DD-RSH-CAM gives Bi on Ba's site in rhombohedral BaTiO3 (R3m) a nearest-neighbour distance dNN of Bi (neighbour: O), charge +1 of 2.23 Å, a Δr(Bi) from the lattice site, q = +1 of 0.62 Å, a nearest-neighbour distance dNN of Bi (neighbour: O), charge 0 of 2.23 Å and a Δr(Bi) from the lattice site, q = 0 of 0.63 Å.